Compound  Case  Method  Remark  HOMO level, with the atom-side vacuum level as zero [eV]  E_LUMO − E_vac (atom side) [eV]
one Mo atom adsorbed on 2% biaxially tensile-strained free-standing pristine monolayer 1H-MoS₂  adsorption minimum, periodically repeated 81-atom sheet  r2SCAN+rVV10  -  -5.04  -4.35
GaSe monolayer, free-standing, with one top-side Se point vacancy and one Bi atom  at its adsorption site for approach from above, sheet supercell of 63 atoms  HSE06+rVV10 on r2SCAN+rVV10 geometries  -  -5.98  -5.14
one Cr atom on free-standing monolayer 1H-WS2 with one S vacancy in the upper face  where it lands from above, in a periodic sheet of 80 atoms  r2SCAN+rVV10  -  -5.07  -4.48
single In atom on S-deficient freestanding monolayer 1T-HfS₂, with a closest pair of S atoms removed from the top and bottom surfaces  adsorption minimum, periodically repeated 46-atom sheet  r2SCAN+rVV10  the spin state depends on the k-mesh  -4.88  -4.76
isolated Ag atom on substrate-free 1H-MoSe₂ single layer with a through-thickness Se divacancy, one Se atom missing from each face at the same lateral site  adsorption minimum, periodically repeated 79-atom sheet  r2SCAN+rVV10  -  -4.76  -4.16
Fe adatom on free-standing 1H-MoS₂ monolayer with a MoS_6 vacancy, one Mo removed with all six nearest S  adsorption minimum, periodically repeated 74-atom sheet  HSE06+rVV10 on r2SCAN+rVV10 geometries  -  -6.11  -5.58
one Ag atom on suspended single-layer 1H-WSe₂ with a pair of neighbouring V_Se in the upper face  at its adsorption site for approach from above, sheet supercell of 79 atoms  r2SCAN+rVV10  -  -4.46  -4.08
one Sb adatom on free-standing monolayer 1T-PtSe₂ with one Pt vacancy  at its adsorption site for approach from above, sheet supercell of 47 atoms  r2SCAN+rVV10  -  -5.00  -4.73
Ti single atom on pristine GaSe monolayer, free-standing  adsorption minimum, periodically repeated 64-atom sheet  HSE06+rVV10 on r2SCAN+rVV10 geometries  -  -3.63  -3.13
lone Ag atom on a substrate-free h-BN monolayer having a single vacancy at an N site  at its adsorption site for approach from above, sheet supercell of 71 atoms  HSE06+rVV10 on r2SCAN+rVV10 geometries  -  -4.76  -2.05
lone Sc atom on a substrate-free h-BN monolayer having a single vacancy at an N site  at its adsorption site for approach from above, sheet supercell of 71 atoms  r2SCAN+rVV10  -  -3.58  -2.29
one Nb atom on free-standing monolayer 1T-PtS2 with one S vacancy in the upper face  where it lands from above, in a periodic sheet of 47 atoms  r2SCAN+rVV10  -  -5.65  -4.53
InSe monolayer, free-standing, with one top-side Se point vacancy and one Mg atom  at its adsorption site for approach from above, sheet supercell of 63 atoms  HSE06+rVV10 on r2SCAN+rVV10 geometries  -  -5.40  -3.89
one Ti atom on unsupported monolayer h-BN with a four-atom pore (one B and its three neighbours missing)  adsorption minimum, periodically repeated 68-atom sheet  HSE06+rVV10 on r2SCAN+rVV10 geometries  -  -3.37  -2.35
one Fe atom on free-standing monolayer 1H-WSe2 with a vacancy of one W and all its six Se neighbours  where it lands, in a periodic sheet of 74 atoms  r2SCAN+rVV10  -  -5.26  -5.11
Re single atom on divacancy-defective freestanding h-BN monolayer  adsorption minimum, periodically repeated 70-atom sheet  r2SCAN+rVV10  -  -4.53  -3.31